r2SCAN+rVV10 gives Ba₂AgNpSe₅ (Cmc2₁) a V_zz at the Ag nucleus of 6.40 ×10²¹ V/m² and a η_Q(Ag) of 0.99. r2SCAN+rVV10 predicts that CaMg5Bi4 (P-3m1) has a V_zz at the Ca nucleus of -0.061 ×10²¹ V/m², a η_Q(Ca) of 0.00, an abs(C_Q) for Ca of 0.060 MHz and a highest pure quadrupole resonance frequency of calcium of 0.013 MHz.